DFT results

According to r²SCAN, skutterudite cobalt triantimonide has an electron occupation of the 3d subshell per cobalt atom of 8.0, an occupied Co 3d band centre relative to the VBM of -1.81 eV, an electron occupation of the 5s subshell per antimony atom of 1.7, an occupied Sb 5s band centre relative to the VBM of -9.37 eV, an electron occupation of the 5p subshell per antimony atom of 3.3 and an occupied Sb 5p band centre relative to the VBM of -3.21 eV.